DFT results

rev-vdW-DF2 run on adsorbed Ni(CH3N(CH2)CH2CH2N(CH3)CH3) fragment on the Al-terminated (10-11) facet of Ni2Al3 finished: d_min(Ni–Al), adsorbate Ni to surface Al = 2.35 Å, d_min(C–Al), adsorbate C to surface Al = 2.05 Å, d_min(N–Al), adsorbate N to surface Al = 2.17 Å, longest carbon-nitrogen bond length in the adsorbate = 1.52 Å, d_C–C of the adsorbed species = 1.53 Å, Ni–N bond distance in the adsorbate = 2.10 Å
HSE06 hybrid DFT run on 4H-silicon carbide, O-for-C substitution neighboring an Al-for-Si substitution (OC–AlSi), 4H polytype, charge 0, spin 1/2, on the hexagonal site of C and the quasi-cubic site of Si, about C1 symmetry, nucleus: Si with 4 C at 1.87 to 1.89 Å, 2.9 Å from the atom with the most spin, the 2nd highest in isotropic coupling's size of 3 such (remark: the isotropic part lacks core polarization) finished: ²⁹Si isotropic hf coupling (A_xx + A_yy + A_zz)/3 = -30.1 MHz, axial component b of the ²⁹Si hyperfine tensor (A∥ = a + 2b) = -1.88 MHz
DD-r2SCAN run on baddeleyite (zirconia), Mn-for-Zr substitution (MnZr), M_tot = 4 μ_B at q = +1, M_tot = 3 μ_B at q = 0 (remark: the spin is unsure; the host also self-traps holes; from an extrapolated curve; such barriers missed their lab check, and real ones can be far lower) finished: hole capture barrier E_b (classical, CCD, initial charge state q = 0) = 0.00 eV, Marcus hole-capture barrier, q = 0 = 0.00 eV
DD-r2SCAN run on c-silicon, substitutional Bi atom neighboring a substitutional Au atom (BiSi–AuSi), lowest formation energy configuration for each q (remark: the spin is unsure) finished: lowest principal elastic dipole moment at charge 0 (positive sign: defect expands the lattice) = 1.5 eV, median of the three elastic dipole tensor eigenvalues for the defect with charge 0 (positive when the crystal tends to expand) = 15.1 eV, highest principal component of the elastic dipole tensor, P_max (charge state 0, positive for expansion of the host) = 17.1 eV